{"compound": "tetragonal Ta4N3", "space_group": "No. 139", "system": "point defect Mn_{Ta}, defect rock-salt structure with ordered vacancies, lowest of the crystallographically distinct sites", "method": "PBEsol on r2SCAN geometries", "remark": "not checked against measurements", "dissolution energy of Mn with elemental bulk Mn and Ta as reference states [eV]": 1.56}
{"compound": "interstitial Ge in amorphous W50Si20N30", "system": "starting positions at the largest voids, after relaxation, mean over sites", "method": "PBEsol on r2SCAN geometries", "remark": "not checked against measurements; a learned potential made the glass; the glass settled further at some sites", "E_sol vs. bulk Ge [eV]": 0.18}
{"compound": "cubic PtAl2", "space_group": "No. 225", "system": "point defect Zn_{Pt}, element-rich limits at μ_i = μ_i(pure element) or where a vacancy formation energy reaches zero, other compounds neglected", "method": "r²SCAN", "remark": "not checked against measurements", "defect formation energy of dissolved Zn, Pt-rich chemical potentials, bulk Zn reference [eV]": 2.59, "defect formation energy of dissolved Zn, Al-rich chemical potentials, bulk Zn reference [eV]": -0.31}
{"compound": "TiAl3", "space_group": "I4/mmm", "system": "Be on Ti's site, rich limits set by the pure elements or spontaneous vacancies, ignoring other compounds", "method": "r²SCAN", "remark": "not checked against measurements", "defect formation energy of dissolved Be, Ti-rich chemical potentials, bulk Be reference [eV]": 3.14, "defect formation energy of dissolved Be, Al-rich chemical potentials, bulk Be reference [eV]": 1.40}